Within DFT (LDA), Ti2TaNiPd2Ge3 (space group No. 38) is found to have a theoretical band-gap energy of 0.0 eV.
A sheet of Au2SO4 (space group No. 70) (number of layers: 4) was studied in PBE+D3(BJ), where its ionization potential equals 5.7 eV.
Lu2Co3Ru3B4 (space group Cmmm) was studied in DFT-PBEsol, where its V/N equals 12 Å^3/atom.
Pt2NiPd2 (space group No. 8) was studied in PET-OMat-S (machine-learned potential), where its bulk modulus B0 equals 193 GPa.
The (001) surface of RuO2 (space group P42/mnm) (6.2 Å film) was studied in DFT-PBE, where its average nearest-neighbour interatomic distance equals 1.872 Å, its film thickness measured between the outermost atomic centers equals 4.572 Å and its min. internuclear distance equals 1.838 Å.
The (0001) surface of Fe2S3 (space group R-3c) (9.1 Å film) was studied in DFT-PBE (remark: doubtful), where its surface energy γ equals 1.2 J/m2.
Sn2Ge2S3Te (space group No. 6) was studied in B3PW91, where its theoretical band-gap energy equals 1.2 eV.
The (100) facet of ordered W0.4Mo0.6 (space group No. 12) (thickness t = 12.9 Å) was studied in WC (remark: doubtful: it includes the strain energy of another functional's geometry), where its surface energy γ equals 3.3 J/m2.